First-principles data

formula  system  functional  remark  segregation energy at the most stable site, relative to a substitutional site in bulk Mo (negative = favorable segregation) [eV]
Ta segregated at the Σ9 (221)[1-10] symmetric tilt grain boundary in bcc Mo  solute coverage of one atom per 0.89 nm²  RPBE  the same calculation in r2SCAN missed its lab check  -0.34